Computed values

1. Ca₃CoNi₈ [No. 166]: DFT (r2SCAN) ρ 6.28 g/cc, E_hull (compound itself excluded from the hull) 45 meV per atom, cohesive energy per atom 4.08 eV per atom, density of states at the Fermi level 0.63 per eV per atom
2. BaReO₃Cl₃ [No. 146]: r²SCAN+rVV10 mean atomic volume 22.6 Å³/atom
3. Cs₂LiAlCl₆ [No. 225]: PBE0 mean atomic volume 26.0 Å³/atom
4. GdOsSi₃ [No. 107]: DFT (r2SCAN) ρ 8.26 g/cc, E_hull (compound itself excluded from the hull) 20 meV per atom, cohesive energy per atom 5.85 eV per atom, density of states at the Fermi level 0.31 per eV per atom
5. Cd₅OS₄ [No. 119]: hybrid DFT (HSE06) calculated energy band gap 1.74 eV
6. Ni₃Te₂ [No. 11]: r²SCAN+rVV10 (remark: the magnetic order is undecided) net magnetic moment μ 0.06 μ_B/atom
7. Rb2AgAuI6 [P21]: hybrid DFT (HSE06) calculated energy band gap 0.96 eV
8. Mg₂Hf₅O₁₂ [No. 2]: hybrid DFT (HSE06) calculated energy band gap 6.33 eV